Simulation summary

According to HSE06 hybrid DFT, the (001) facet of monoclinic Ba3Au4Cu2 (C2/m, #12) (thickness t = 8.7 Å) (remark: doubtful: it includes the strain energy of another functional's geometry) has a surface energy σ of 0.45 J/m^2.